DFT results

Q: What does PBEsol+DMFT give for C<sub>2</sub>Cr<sub>3</sub>N<sub>3</sub>Ta<sub>2</sub> in P3m1, No. 156 (keeping the Ta<sub>2</sub>Mo<sub>3</sub>C<sub>2</sub>N<sub>3</sub> lattice)?
A: The largest screened d-shell local moment in the paramagnetic phase is 0.801 Bohr magnetons, the largest instantaneous d-shell moment m<sub>inst</sub> is 2.145 Bohr magnetons and the QP mass enhancement is 1.539.

Task: estimate the PBEsol+DMFT result for intermetallic Cr<sub>7</sub>Pb in I4/mmm, No. 139.
Answer: largest screened d-shell local moment in the paramagnetic phase 0.655 Bohr magnetons, largest instantaneous d-shell moment m<sub>inst</sub> 2.153 Bohr magnetons and QP mass enhancement 1.505

Task: estimate the PBEsol+DMFT result for manganese aluminum boride MAB phase (+2.4% isotropic strain within the (001) plane).
Answer: largest screened d-shell local moment in the paramagnetic phase 0.532 Bohr magnetons, largest instantaneous d-shell moment m<sub>inst</sub> 1.901 Bohr magnetons and QP mass enhancement 1.678

Task: estimate the PBEsol+DMFT result for intermetallic ZrIr<sub>2</sub>Co in P4/mmm, No. 123 (-3.6% isotropic strain within the (100) plane).
Answer: largest screened d-shell local moment in the paramagnetic phase 0.383 Bohr magnetons, largest instantaneous d-shell moment m<sub>inst</sub> 1.514 Bohr magnetons and QP mass enhancement 1.338

Task: estimate the PBEsol+DMFT result for intermetallic Mo<sub>3</sub>Co<sub>3</sub>Cu in R3m, No. 160 (at p = 8 GPa).
Answer: largest screened d-shell local moment in the paramagnetic phase 0.394 Bohr magnetons, largest instantaneous d-shell moment m<sub>inst</sub> 1.748 Bohr magnetons and QP mass enhancement 1.514

Task: estimate the PBEsol+DMFT result for Mo<sub>2</sub>NO<sub>5</sub>Pb<sub>2</sub> in P4/mmm, No. 123.
Answer: largest screened d-shell local moment in the paramagnetic phase 0.204 Bohr magnetons, largest instantaneous d-shell moment m<sub>inst</sub> 1.677 Bohr magnetons and QP mass enhancement 1.248

Task: estimate the PBEsol+DMFT result for titanium monoselenide (TiSe) in Pnma, No. 62 (-3.6% isotropic strain within the (001) plane).
Answer: largest screened d-shell local moment in the paramagnetic phase 0.187 Bohr magnetons, largest instantaneous d-shell moment m<sub>inst</sub> 1.629 Bohr magnetons and QP mass enhancement 1.280

Q: What does PBEsol+DMFT give for Fe2CoAl2Ga2 in Fmmm (-4.5% biaxial strain in the (001) plane)?
A: The largest screened d-shell local moment in the paramagnetic phase is 0.227 Bohr magnetons, the largest instantaneous d-shell moment m<sub>inst</sub> is 1.637 Bohr magnetons and the QP mass enhancement is 1.356.

Task: estimate the PBEsol+DMFT result for CrAl3 in I4/mmm.
Answer: largest screened d-shell local moment in the paramagnetic phase 1.510 Bohr magnetons and largest instantaneous d-shell moment m<sub>inst</sub> 2.383 Bohr magnetons

Q: What does PBEsol+DMFT give for intermetallic Zr<sub>2</sub>TiAg<sub>3</sub> in P4/mmm, No. 123?
A: The largest screened d-shell local moment in the paramagnetic phase is 0.607 Bohr magnetons, the largest instantaneous d-shell moment m<sub>inst</sub> is 1.758 Bohr magnetons and the QP mass enhancement is 1.273.

Q: What does PBEsol+DMFT give for LiLa2RuO6 in P21/c (-2.4% biaxial strain in the (001) plane)?
A: The largest screened d-shell local moment in the paramagnetic phase is 2.307 Bohr magnetons and the largest instantaneous d-shell moment m<sub>inst</sub> is 2.633 Bohr magnetons.

Task: estimate the PBEsol+DMFT result for FeCr2SnO6 in R3.
Answer: largest screened d-shell local moment in the paramagnetic phase 3.835 Bohr magnetons and largest instantaneous d-shell moment m<sub>inst</sub> 3.858 Bohr magnetons

Task: estimate the PBEsol+DMFT result for α-molybdenum diboride (-1.5% isotropic strain within the (11-20) plane).
Answer: largest screened d-shell local moment in the paramagnetic phase 0.151 Bohr magnetons, largest instantaneous d-shell moment m<sub>inst</sub> 1.740 Bohr magnetons and QP mass enhancement 1.132

Q: What does PBEsol+DMFT give for manganese(III) chloride (MnCl<sub>3</sub>) in R-3, No. 148?
A: The largest screened d-shell local moment in the paramagnetic phase is 4.082 Bohr magnetons and the largest instantaneous d-shell moment m<sub>inst</sub> is 4.180 Bohr magnetons.

Q: What does PBEsol+DMFT give for intermetallic LaCo<sub>2</sub>Ga in P6<sub>3</sub>/mmc, No. 194?
A: The largest screened d-shell local moment in the paramagnetic phase is 0.464 Bohr magnetons, the largest instantaneous d-shell moment m<sub>inst</sub> is 1.489 Bohr magnetons and the QP mass enhancement is 1.654.

Q: What does PBEsol+DMFT give for Ti5WRu4 in P4/mmm?
A: The largest screened d-shell local moment in the paramagnetic phase is 0.057 Bohr magnetons, the largest instantaneous d-shell moment m<sub>inst</sub> is 1.577 Bohr magnetons and the QP mass enhancement is 1.088.

Task: estimate the PBEsol+DMFT result for Cl<sub>2</sub>Ni<sub>2</sub>O in I4<sub>1</sub>/amd, No. 141.
Answer: largest screened d-shell local moment in the paramagnetic phase 1.829 Bohr magnetons and largest instantaneous d-shell moment m<sub>inst</sub> 1.874 Bohr magnetons

Q: What does PBEsol+DMFT give for the strontium nickel arsenide Sr<sub>4</sub>Ni<sub>3</sub>As in Pmm2, No. 25?
A: The largest screened d-shell local moment in the paramagnetic phase is 0.115 Bohr magnetons, the largest instantaneous d-shell moment m<sub>inst</sub> is 0.916 Bohr magnetons and the QP mass enhancement is 1.337.

Task: estimate the PBEsol+DMFT result for the lanthanum nickel antimonide LaNiSb in P6<sub>3</sub>/mmc, No. 194 (+1.2% isotropic strain within the (10-10) plane).
Answer: largest screened d-shell local moment in the paramagnetic phase 0.052 Bohr magnetons, largest instantaneous d-shell moment m<sub>inst</sub> 0.968 Bohr magnetons and QP mass enhancement 1.161

Task: estimate the PBEsol+DMFT result for intermetallic TaCo<sub>2</sub>Ni in I-4m2, No. 119 (+3% [100]/[001] shear strain).
Answer: largest screened d-shell local moment in the paramagnetic phase 0.503 Bohr magnetons, largest instantaneous d-shell moment m<sub>inst</sub> 1.491 Bohr magnetons and QP mass enhancement 1.736

Q: What does PBEsol+DMFT give for intermetallic CrPt<sub>2</sub>In in P4/mmm, No. 123 (-1.2% isotropic strain within the (001) plane)?
A: The largest screened d-shell local moment in the paramagnetic phase is 4.214 Bohr magnetons and the largest instantaneous d-shell moment m<sub>inst</sub> is 4.319 Bohr magnetons.

Task: estimate the PBEsol+DMFT result for intermetallic CrRuGa in P3m1, No. 156.
Answer: largest screened d-shell local moment in the paramagnetic phase 3.054 Bohr magnetons and largest instantaneous d-shell moment m<sub>inst</sub> 3.403 Bohr magnetons

Task: estimate the PBEsol+DMFT result for Ba2Nb5O9 in P4/mmm (+0.75% biaxial strain in the (100) plane).
Answer: largest screened d-shell local moment in the paramagnetic phase 0.147 Bohr magnetons, largest instantaneous d-shell moment m<sub>inst</sub> 1.554 Bohr magnetons and QP mass enhancement 1.162

Task: estimate the PBEsol+DMFT result for intermetallic Fe<sub>3</sub>Pt in Immm, No. 71.
Answer: largest screened d-shell local moment in the paramagnetic phase 2.288 Bohr magnetons and largest instantaneous d-shell moment m<sub>inst</sub> 2.621 Bohr magnetons

Q: What does PBEsol+DMFT give for FePt3 in I4/mmm (-0.75% biaxial strain in the (001) plane)?
A: The largest screened d-shell local moment in the paramagnetic phase is 2.725 Bohr magnetons and the largest instantaneous d-shell moment m<sub>inst</sub> is 2.913 Bohr magnetons.

Q: What does PBEsol+DMFT give for BaSrFe2O6 in P4/mmm (+2.25% shear strain between [001] and [100])?
A: The largest screened d-shell local moment in the paramagnetic phase is 3.756 Bohr magnetons and the largest instantaneous d-shell moment m<sub>inst</sub> is 3.919 Bohr magnetons.

Q: What does PBEsol+DMFT give for BiNaO<sub>6</sub>RuSb in R3, No. 146 ((0001) in-plane biaxial strain of +2.4%, no out-of-plane cell relaxation)?
A: The largest screened d-shell local moment in the paramagnetic phase is 0.925 Bohr magnetons and the largest instantaneous d-shell moment m<sub>inst</sub> is 1.395 Bohr magnetons.

Task: estimate the PBEsol+DMFT result for ordered CoGa<sub>0.75</sub>Al<sub>0.25</sub> in R-3m, No. 166.
Answer: largest screened d-shell local moment in the paramagnetic phase 0.199 Bohr magnetons, largest instantaneous d-shell moment m<sub>inst</sub> 1.362 Bohr magnetons and QP mass enhancement 1.464

Task: estimate the PBEsol+DMFT result for intermetallic TaNi<sub>5</sub> in P-62m, No. 189.
Answer: largest screened d-shell local moment in the paramagnetic phase 0.096 Bohr magnetons, largest instantaneous d-shell moment m<sub>inst</sub> 1.038 Bohr magnetons and QP mass enhancement 1.415

Q: What does PBEsol+DMFT give for intermetallic Zr<sub>5</sub>Mo in Cmmm, No. 65 (at p = 16 GPa)?
A: The largest screened d-shell local moment in the paramagnetic phase is 0.135 Bohr magnetons, the largest instantaneous d-shell moment m<sub>inst</sub> is 1.730 Bohr magnetons and the QP mass enhancement is 1.024.

Task: estimate the PBEsol+DMFT result for Pd2MnGa in Fm-3m.
Answer: largest screened d-shell local moment in the paramagnetic phase 3.896 Bohr magnetons and largest instantaneous d-shell moment m<sub>inst</sub> 3.990 Bohr magnetons

Task: estimate the PBEsol+DMFT result for tetragonal dichromium boride.
Answer: largest screened d-shell local moment in the paramagnetic phase 0.184 Bohr magnetons, largest instantaneous d-shell moment m<sub>inst</sub> 1.912 Bohr magnetons and QP mass enhancement 1.251